Computed values

Compound, Symmetry, Case, Method, Density [g/cm³], Cohesive energy [eV/atom], States at Fermi level [per eV per atom]
hexagonal VMo3H4, P6_3/mmc, spin-unpolarized, r²SCAN, 8.41, 3.88, 0.65